Computed values

* WFe$_{2}$Ir (space group P4/mmm, No. 123): r2SCAN mean Bader basin volume (W) 14.0 Å³, mean Bader basin volume (Fe) 10.4 Å³, mean Bader basin volume (Ir) 17.9 Å³
* MoCoZn (space group I4mm, No. 107): r2SCAN absorption of a small sphere in water (400 to 700 nm) 9.7 μm²/μm³, absorption of a small sphere in water (700 to 1350 nm) 4.2 μm²/μm³
* La$_{6}$ZnSb$_{2}$ (space group P$\bar{6}$2m, No. 189): r²SCAN+rVV10 energy of formation -0.78 eV per atom
* TmNi2P2 (space group No. 139): r2SCAN plasma frequency 4.22 eV, rms Fermi velocity 5.76 ×10⁵ m/s, resistivity times mean free path 16.3 ×10⁻¹⁶ Ω m², lowest plasma frequency 4.03 eV, highest plasma frequency 4.57 eV, resistivity times mean free path along best axis 13.8 ×10⁻¹⁶ Ω m²
* LaInGe (space group Cmcm, No. 63): r2SCAN reflectance (450 nm) 59 %, reflectance (550 nm) 60 %, reflectance (633 nm) 57 %, reflectance (650 nm) 57 %
* Sc3RhPdGa3Ge (space group P-6): r2SCAN states at the Fermi level 0.44 per eV per atom
* Cs$_{2}$Li$_{2}$HfPo$_{4}$ (space group C222, No. 21): r²SCAN+rVV10 mean Bader charge (Cs) 0.77 e, mean Bader charge (Li) 0.87 e, mean Bader charge (Hf) 1.59 e, mean Bader charge (Po) -1.22 e
* Ba$_{6}$Sb$_{2}$AsI$_{3}$ (space group C2/m, No. 12): r²SCAN+rVV10 energy above hull 3 meV/atom, cohesive energy 3.89 eV/atom, density 4.80 g/cm³, formation energy with spin-orbit coupling -1.690 eV/atom